Within HSE, a neutral C interstitial in TaRhNi2 in Amm2 (32-atom cell) is found to have a N(E) within ~0.4 eV of EF of 0.280 states/eV per atom.
Fe6Co2PtNi in P4mm was studied in GGA-PBEsol, where its N(E) within ~0.4 eV of EF equals 0.903 states/eV per atom, its spin polarisation in the vicinity of the Fermi level equals -43.00 %, its VRH shear modulus G equals 86.81 GPa, its isotropic Young's modulus in the Voigt–Reuss–Hill (VRH) scheme equals 229.2 GPa, its second-order elastic constant C11 equals 301.3 GPa and its second-order elastic constant C12 equals 146.1 GPa.
Within GGA-PBEsol, Se in Pm-3m is found to have a N(E) within ~0.4 eV of EF of 0.506 states/eV per atom.
Within HSE, a neutral vacancy on the Au sublattice (next to 3 Au, 2 Mg and 7 Pd) in Mg2Pd5Au5 in C2/m (supercell size: 36 atoms) is found to have a N(E) within ~0.4 eV of EF of 0.260 states/eV per atom.
A Hg atom occupying an In lattice site (site 1 of 3) in Sr2In3 in C2/m (1 of 18 replaced) was studied in GGA-PBEsol, where its N(E) within ~0.4 eV of EF equals 0.755 states/eV per atom.
Within GFN1-xTB (tight binding), a neutral vacancy on the C sublattice (site 1 of 2) in Ge6C in R3m (supercell size: 42 atoms) is found to have a N(E) within ~0.4 eV of EF of 0.241 states/eV per atom.
A neutral Ru vacancy in RuAgO4 in C2/c (24-atom cell) was studied in r²SCAN (remark: doubtful: the average over energy may be far from the value at the Fermi level itself, and can even change the other way), where its N(E) within ~0.4 eV of EF equals 0.513 states/eV per atom.
Within r²SCAN, a neutral Ga-on-Mg antisite in Mg2Ir2Ga in P4/mbm (supercell size: 40 atoms) is found to have a N(E) within ~0.4 eV of EF of 0.234 states/eV per atom.
K substituting for Ba in Ba2TiRuO6 in Cmmm (1 in 6) was studied in r²SCAN, where its N(E) within ~0.4 eV of EF equals 0.168 states/eV per atom, its spin polarisation in the vicinity of the Fermi level equals -70.55 %, its total spin moment per cell equals 7 Bohr magnetons and its maximum local spin moment equals 1.400 Bohr magnetons.
A neutral Si-on-Co antisite in LaIrCoSi2 in I-4m2 (supercell size: 25 atoms) was studied in HSE, where its N(E) within ~0.4 eV of EF equals 0.303 states/eV per atom.
BaAu3Bi3 in P63/m was studied in MVS, where its N(E) within ~0.4 eV of EF equals 0.355 states/eV per atom.
ordered BaIn2.5Al1.5 in C222 was studied in optB88-vdW, where its N(E) within ~0.4 eV of EF equals 0.294 states/eV per atom.
A Pb atom occupying an Al lattice site (10-fold site) in LaMn4Al8 in C2/m (1 of 16 replaced) was studied in BEEF-vdW (remark: not the ground state), where its N(E) within ~0.4 eV of EF equals 0.645 states/eV per atom, its spin polarisation in the vicinity of the Fermi level equals -36.75 %, its total spin moment per cell equals 19.03 Bohr magnetons and its maximum local spin moment equals 2.564 Bohr magnetons.
A neutral vacancy on the Zn sublattice in Ir2Zn2B in P4/mbm (supercell size: 40 atoms) was studied in HISS, where its N(E) within ~0.4 eV of EF equals 0.257 states/eV per atom.
Within HSE, a neutral vacancy on the Zn sublattice (next to 10 Pt and 2 Zn) in Pt5Zn3 in Cmmm (supercell size: 32 atoms) is found to have a N(E) within ~0.4 eV of EF of 0.414 states/eV per atom.
An I atom occupying a Se lattice site (next to 3 Sn) in TaSn3S4Se4 in P2/m (1 of 8 replaced) was studied in r²SCAN, where its N(E) within ~0.4 eV of EF equals 0.257 states/eV per atom.